Within RPBE on r²SCAN+rVV10 geometries, a shorted capacitor of wurtzite Al0.67Sc0.33N (0001) between Pt(111) electrodes (8 cation planes thick, ordered alloy with zigzag chains of the rarer cation, fcc Pt strained to fit the film, abrupt single-domain model, with 1 N removed and 1 O added for each outermost cation at its top interface, polarized away from the top interface) (remark: not checked against measurements) is found to have a Φn(top interface) − Φn(stoichiometric top interface) of -0.04 eV.
a metal-ferroelectric-metal stack of (001)-oriented P4mm BaTiO3 and Pt(001) electrodes at zero bias (17 cation layers with BaO termination, fcc Pt coherently strained to the film in-plane, ideal abrupt interfaces, single domain, full Pb substitution of the outermost cation plane at the top interface, polarization directed toward the bottom interface) was studied in PBEsol on r²SCAN+rVV10 geometries (remark: not checked against measurements), where its Φn(top interface) − Φn(stoichiometric top interface) equals 0.21 eV.
(001)-oriented polar orthorhombic ZrO2 (space group Pca2_1) between short-circuited (110)-oriented molybdenum electrodes (8 cation planes thick, bcc Mo strained to fit the film, abrupt single-domain model, polarization counted from cubic fluorite, with 1/2 O removed for each outermost cation at its top interface, polarized away from the top interface) was studied in RPBE on r²SCAN+rVV10 geometries (remark: not checked against measurements), where its Φn(top interface) − Φn(stoichiometric top interface) equals -0.06 eV.
a shorted capacitor of polar (Pca21) Hf0.5Zr0.5O2 (111) between Pt(111) electrodes (6 cation planes thick, ordered alloy, fcc Pt strained to fit the film, abrupt single-domain model, polarization counted from cubic fluorite, with Y in place of all the outermost cations and 1/2 O removed for each outermost cation at its top interface, polarized toward the top interface) was studied in PBEsol on r²SCAN+rVV10 geometries (remark: not checked against measurements; an electrode reconstructed; an electrode reconstructed in the reference capacitor), where its Φn(top interface) − Φn(stoichiometric top interface) equals 0.30 eV.
(001)-oriented polar orthorhombic Hf0.5Zr0.5O2 (space group Pca2_1) between short-circuited nitrogen-terminated TiN(111) electrodes (8 cation planes thick, ordered alloy, rock-salt TiN strained to fit the film, abrupt single-domain model, polarization counted from cubic fluorite, with 1 O added for each outermost cation at its top interface, polarized away from the top interface) was studied in TASK on r²SCAN+rVV10 geometries (remark: not checked against measurements; an electrode reconstructed; sensitive to spin; an electrode reconstructed in the reference capacitor), where its Φn(top interface) − Φn(stoichiometric top interface) equals 1.14 eV.
Within PBEsol on r²SCAN+rVV10 geometries, (001)-oriented polar orthorhombic Hf0.5Zr0.5O2 (space group Pca2_1) between short-circuited (110)-oriented molybdenum electrodes (single-domain ordered alloy 8 cation planes thick, atomically sharp interfaces, body-centered cubic molybdenum strained to the film, top contact with yttrium replacing every outermost cation and 1/2 oxygen removed per replaced cation, polarization measured from cubic fluorite and directed toward that contact) (remark: not checked against measurements) is found to have a Φn(top interface) − Φn(stoichiometric top interface) of -0.54 eV.
(001)-oriented polar orthorhombic Hf0.5Zr0.5O2 (space group Pca2_1) between short-circuited (110)-oriented tungsten electrodes (8 cation planes thick, ordered alloy, bcc W strained to fit the film, abrupt single-domain model, polarization counted from cubic fluorite, with Sr in place of all the outermost cations and 1 O removed for each outermost cation at its top interface, polarized toward the top interface) was studied in TASK on r²SCAN+rVV10 geometries (remark: not checked against measurements; the film became distorted at an interface), where its Φn(top interface) − Φn(stoichiometric top interface) equals 0.47 eV.
tetragonal (P4mm) PbTiO3(001) sandwiched between RuO2-terminated SrRuO3(001) electrodes under short-circuit conditions (17 cation planes thick, PbO-terminated, cubic perovskite SrRuO3 electrodes strained to the film, abrupt single-domain model, with Ca replacing all outermost cations at the top interface, P pointing toward the top interface) was studied in r²SCAN+rVV10 (remark: not checked against measurements; sensitive to spin; a band edge is near the Fermi level in r2SCAN+rVV10, so carriers may spill into the film; a band edge is near the Fermi level in r2SCAN+rVV10, so carriers may spill into the film in the reference capacitor), where its Φn(top interface) − Φn(stoichiometric top interface) equals -0.05 eV.
Within LDA on r²SCAN+rVV10 geometries, a shorted capacitor of polar (Pca21) Hf0.5Zr0.5O2 (111) between Rh(111) electrodes (6 cation planes thick, ordered alloy, fcc Rh strained to fit the film, abrupt single-domain model, polarization counted from cubic fluorite, with 1/2 O removed and 1/2 N added for each outermost cation at its top interface, polarized toward the top interface) (remark: not checked against measurements) is found to have a Φn(top interface) − Φn(stoichiometric top interface) of -0.38 eV.
a shorted capacitor of wurtzite AlN (0001) between Ti-ended TiN(111) electrodes (8 cation planes thick, rock-salt TiN strained to fit the film, abrupt single-domain model, with 1/3 N added for each outermost cation at its top interface, polarized toward the top interface) was studied in TASK on r²SCAN+rVV10 geometries (remark: not checked against measurements; sensitive to spin in the reference capacitor), where its Φn(top interface) − Φn(stoichiometric top interface) equals 0.48 eV.
ferroelectric orthorhombic (Pca2_1) Hf0.5Zr0.5O2(001) sandwiched between RuAl(110) electrodes under short-circuit conditions (8-cation-plane ordered film, CsCl-type RuAl strained to the film lattice, abrupt single-domain model, cubic fluorite as the zero of polarization, 1/2 N added for every outermost cation at the top interface, P directed toward it) was studied in r²SCAN+rVV10 (remark: not checked against measurements), where its Φn(top interface) − Φn(stoichiometric top interface) equals -0.29 eV.